DFT results

Task: estimate the r²SCAN result for Mo substituting for V (site 2 of 2) in V2Ir3Pt3 [P-6m2] (1 in 6).
Answer: energy of substitution 0.88 eV

Task: estimate the r²SCAN+D3(BJ) result for F_{O} in triclinic B2La5N4O2 [P-1, no. 2] (1 in 4).
Answer: energy of substitution 0.61 eV

Q: What does r²SCAN+rVV10 give for Fe substituting for V (site 2 of 2) in V4AuC2S [P-6m2] (1 in 16)?
A: The energy of substitution is 2.06 eV.

Task: estimate the HSE result for Ti_{Mo} (next to 7 Mo, 6 Nb and 1 V) in monoclinic Mo3NbV [C2/c, no. 15] (1 in 18) (remark: doubtful: it includes the strain energy of another functional's geometry).
Answer: energy of substitution 0.25 eV

Q: What does GGA-PBEsol give for Sr_{Ca} in orthorhombic Ca2SnO4 (calcium orthostannate) [Pbam, no. 55] (1 in 8)?
A: The energy of substitution is 0.55 eV.

Task: estimate the BEEF-vdW result for Zr_{La} in orthorhombic CuLaO3 [Ama2, no. 40] (1 in 8).
Answer: energy of substitution -0.27 eV

Q: What does BEEF-vdW give for Hf_{La} (next to 2 S, 1 Sn and 3 Te) in triclinic La6SSn2Te3 [P-1, no. 2] (1 in 18) (remark: doubtful: it includes the strain energy of another functional's geometry)?
A: The energy of substitution is 3.00 eV.

Q: What does optB86b-vdW give for Au_{Pt} in tetragonal Al2PtRu [P4/mmm, no. 123] (1 in 8) (remark: doubtful: it includes the strain energy of another functional's geometry)?
A: The energy of substitution is 1.65 eV.